Ba₂(C₃O₃N₃)(OCN) (No. 2) by r²SCAN -> shear modulus 20.0 GPa, Young's modulus 52.7 GPa, Poisson ratio 0.31, density 3.82 g/cm³, hydrostatic bulk modulus 42.9 GPa, universal anisotropy index 2.7
RbAg₂NbBr₈ (No. 2) by r2SCAN+rVV10 -> field gradient Vzz (Nb) 3.63 ×10²¹ V/m², field gradient's asymmetry (Nb) 0.41, quadrupole coupling size (Nb) 28.1 MHz, highest NQR line (Nb) 4.61 MHz
NiRuSb6 (C2/m) by r²SCAN -> mean Bader charge (Ni) -0.26 e, mean Bader charge (Ru) -0.50 e, mean Bader charge (Sb) 0.13 e
V₂MoRh₃ (No. 123) by r²SCAN -> resistivity times mean free path along worst axis 9.98 ×10⁻¹⁶ Ω m²
Ta₇Mo (No. 65) by r²SCAN (remark: metallic, and in good metals electrons carry most of the heat) -> bulk over shear modulus 3.29, longitudinal sound speed 4.30 km/s, transverse sound speed 2.00 km/s, mean sound speed 2.25 km/s, Debye temperature 257 K, minimum lattice thermal conductivity 0.68 W/(m K)
Ba₃Sr₆Mg (No. 11) by r²SCAN -> mean Bader basin volume (Ba) 56.2 Å³, mean Bader basin volume (Sr) 54.0 Å³, mean Bader basin volume (Mg) 69.6 Å³
Pd5HgAs (P4/mmm) by r²SCAN -> elastic constant (C11) 201 GPa, elastic constant (C12) 142 GPa, elastic constant (C13) 126 GPa, elastic constant (C33) 204 GPa, elastic constant (C44) 52.5 GPa, elastic constant (C66) 66.7 GPa
MnSn2S3 (Pnma) by r2SCAN+rVV10 shifted to the HSE06 gap -> calculated onset above band gap 0.42 eV, onset of direct absorption at 10 per μm 2.08 eV, direct absorption at 589 nm 11 per μm, efficiency of an ideal solar cell 0.5 μm thick by direct absorption 23.6 %
FeCo₁₅Ni₄ (No. 123) by r²SCAN -> magnetic moment 1.67 μB per atom
C₁₂H₉BrN₄O (No. 2) by HSE -> calculated band gap 3.10 eV
SrMg9Ag3 (C2/m) by r²SCAN -> unscreened plasma energy of free electrons 5.00 eV, least unscreened plasma energy over polarisations 4.82 eV, lowest plasmon 9.58 eV, plasmonic quality −ε1/ε2 at 633 nm 1.4, sunlight absorbed by an opaque piece 19 %, daylight through a 10 nm film 30 %
Ba2MgThSe5 (Cmc21) by r2SCAN+rVV10 -> volume 30.0 Å³ per atom